Simulation summary

rhombohedral InAl₄N₃As₂ (space group R3m) was studied in vdW-DF2, where its average DOS within approximately ±0.2 eV of the Fermi level equals 0.112 states/eV per atom.

tetragonal AuCu₂SbS₄ (space group I-42m) was studied in r2SCAN+SOC, where its average DOS within approximately ±0.2 eV of the Fermi level equals 0.092 states/eV per atom.

Within r2SCAN+SOC, La2Ag2SiGa (space group P3m1) is found to have an average DOS within approximately ±0.2 eV of the Fermi level of 0.754 states/eV per atom.

Within HSE, MAX-phase Mo₂GaC ((0001) biaxial strain, ε = +2%) is found to have an average DOS within approximately ±0.2 eV of the Fermi level of 0.440 states/eV per atom, a strain energy per atom of 6.625 meV/atom and a mean in-plane stress σ_∥ (positive = tensile) of 4.493 GPa.